crystal & space group & system & theory & remark & result \\
\hline
CH3 adsorbed on Si-terminated NbSi2(10-12) precovered with 11.7 Si per nm² & - & 1.53 nm² cell & optB88-vdW//rev-vdW-DF2 & the same calculation in rev-vdW-DF2 missed its lab check on clean surfaces; the layer has a lower arrangement that the search missed & adsorption energy E$_{ads}$ (negative = bound) -2.82 eV; ΔΔE_ads vs. clean surface (positive = weaker binding) -0.34 eV \\
tetragonal (P42/nmc) Hf0.5Zr0.5O2 with La on 6.25% of the cation sites and H on 3.12% of the anion sites & - & stress-free, one quasi-random Hf15Zr15La2O62H2 cell & DFT (PBEsol) & not checked against measurements & direction-averaged optical permittivity 5.38 \\
Ge dangling-bond center with three Ge-O back bonds near the interface of nitrided GeO$_2$ on (001)-oriented Ge & - & 5.1 Å into the amorphous GeO2 from interface 1, total charge 0, reaction: Ge• + HCl → Ge-Cl + H & RPBE + transition-state theory with a kT/h prefactor & one path at one site in one model; the released atom ends up bonded, not free; not checked against measurements & log10(k$_f$/s⁻¹) with zero-point energy correction at 125 °C 2.4; log10(k$_f$/s⁻¹) with zero-point energy correction at 400 °C 6.9; log10 k_−1 (k_−1 in s⁻¹, reverse step, ZPE-corrected) at 125 °C 1.0; log10 k_−1 (k_−1 in s⁻¹, reverse step, ZPE-corrected) at 400 °C 6.1 \\
amorphous phase of In-Ga-Zn-O with 1:3:2 cation stoichiometry & - & H atom (neighbours In at 1.84 Å (which has 4 O), In at 2.29 Å (5 O); nearest O at 2.47 and 2.47 Å) at interstitial H (charge -1; as H on metal; nearest metals In at 1.8 Å, In at 2.3 Å, Ga at 2.4 Å, Ga at 2.7 Å and Ga at 3.1 Å) & r2SCAN meta-GGA & such values missed their lab check, which had only other elements; a learned potential made the glass; usually not the lowest form at this charge; includes a lasting rearrangement of the glass & ²H NMR quadrupolar coupling parameter C_Q 0.048 MHz; η (EFG) 0.20 \\
inward diffusion of H at the Pd(111) surface & - & the most weakly bound atom of an adsorbed layer of 15.1 H atoms/nm² (9 per cell), with the others left on the surface, from its most stable site on the surface to that up to 2.15 Å deep, no tunneling & rev-vdW-DF2 + harmonic transition-state theory & not checked against measurements & log10 k (k in s⁻¹) at 200 °C 7.5; log10 k (k in s⁻¹) at 300 °C 8.5; log10 k (k in s⁻¹) at 400 °C 9.2 \\
an extra In atom in amorphous Ti38B25N37 & - & relaxed from the largest voids, mean over sites & RPBE on r²SCAN geometries & not checked against measurements; a learned potential made the glass & solution energy relative to bulk In 2.31 eV \\
the aqueous cleavage of the Hf-O bond of Hf(OH)3-OSi(OH)3 (a cluster model of a silicate of Hf) by H3PO4 & - & 3 further explicit waters, etchant at 1 mol/L, a path on which the metal first binds the new group & B3LYP-D4/C-PCM & this method missed its lab check; the metal has fewer neighbors than in many solids, so may react far more easily than its film; the metal may hold too few waters; ωB97M-V's barriers on metals are below measured ones; forms with a further bridge, which can be much lower, were left out & increase in Gibbs energy at 25 °C across the pair of points setting the barrier in ωB97M-V 34.1 kJ mol⁻¹ \\
1T-HfS2 & P-3m1 & C on Hf's site & r²SCAN+rVV10 with HSE06 band edges & a charge may not be stable & ε(2+/0) − E$_v$ 0.26 eV; E$_c$ − ε(2+/0) 1.59 eV \\
bare monoclinic HfO2(-111) & - & surface O atom (bonded to 2 Hf, and to Si of the adsorbate; 0.1 Å above the adsorbate-free surface's top heavy atom; one of 2 alike) beside the adsorbed product of the step SiCl3* → SiCl2* + Cl* (earlier: Si2Cl6 dissociates at its bond to SiCl3; SiCl3 = trichlorosilyl), coverage 0.76 per nm² & r²SCAN+rVV10 & the product may have lower forms & smallest bond length d(O–Hf) 2.15 Å; longest O-Hf bond distance 2.28 Å; r(O_surf–Si_ads) 1.62 Å \\
an N vacancy near the interface of Si3N4 on GaN(1-100) & - & 5.2 Å into the amorphous Si3N4 from interface 2, at a site bonded to 3 Si & HSE06 hybrid DFT & one site in one model & total spin moment in charge state -1 0.00 Bohr magnetons; d(Si–Si), shortest across the vacancy in the -1 charge state 2.32 Å \\
α-aluminum oxide & R-3c & Mg-Ga pair ($\mathrm{Mg_{Al}}$–$\mathrm{Ga_{Al}}$), charge +2, spin 3/2, about C1 symmetry, nucleus: Ga with 6 O at 1.87 to 2.08 Å, part of the defect, 4.92 Å from the atom with the most spin & PBEsol on HSE06 geometries & the isotropic part lacks core polarization & isotropic hf interaction constant a of ⁶⁹Ga -4.24 MHz; ⁶⁹Ga anisotropic hyperfine parameter b (A∥ = a + 2b) 0.51 MHz \\
zinc blende gallium(III) phosphide & F-43m & Ir-on-Ga substitution ($\mathrm{Ir_{Ga}}$), spin-polarized, total moment 1 μB at charge state +1 and 0 μB at charge state 0 & DD-r²SCAN & the spin is unsure; a lower electronic state was found; such values missed their lab check & vertical photoluminescence energy for electron capture at charge +1 1.39 eV; vertical photoionization energy for electron emission from charge state 0 1.88 eV; vertical transition energy for radiative hole capture, initial charge state 0 0.47 eV; E$_{abs}$ for hole photoemission to the valence band from q = +1 (vertical) 0.96 eV \\